a substitutional fluorine impurity (F_O) in an amorphous oxide of Ga and Zn in the atomic ratio 2:1 (at an O site originally bonded to Ga at 1.83 Å, Ga at 1.94 Å, Zn at 2.09 Å) was studied in HSE06 (relaxed in HSE06) (remark: a learned potential made the glass; not checked against measurements; one site in one model), where its transition level below conduction band (+1/-1) equals -0.50 eV.